Computed values

- LaNi4Sb3O12 (#1): r²SCAN formation energy -1.61 eV/atom
- La4Ni3RuSi4 (#115): r²SCAN formation energy -0.74 eV/atom